DFT results

- short-circuited metal-ferroelectric-metal capacitor with (001)-oriented Pca21 Hf0.5Zr0.5O2 and RuAl(110) electrodes, 6 cation planes thick, ordered alloy, CsCl-type RuAl strained to fit the film, abrupt single-domain model, polarization counted from cubic fluorite, at the interface that the polarization points toward: r²SCAN+rVV10 (remark: not checked against measurements; the film reconstructed here) surface density of contacts between the film's Zr and the electrode's Al 6.3 per nm², shortest contact distance between film Zr and electrode Al atoms 2.79 angstrom, mean separation of film Zr and electrode Al atoms in contact across the interface 3.04 angstrom, surface density of contacts between the film's Hf and the electrode's Al 6.3 per nm², shortest contact distance between film Hf and electrode Al atoms 2.81 angstrom, mean separation of film Hf and electrode Al atoms in contact across the interface 3.18 angstrom